| formula | symmetry | case | method | remark | energy relative to the R3m order with 43% unlike pairs [meV/atom] |
|---|---|---|---|---|---|
| In2Ga2AlAs5 | R3m | ordered R3m structure with 21% unlike-atom pairs | MACE-MPA-0 (machine-learned potential) | - | 0.159 |
| Ga3Al4P7 | R3m | ordered R3m structure with 14% unlike-atom pairs | HSE06 | doubtful: it includes the strain energy of another functional's geometry | -1.132 |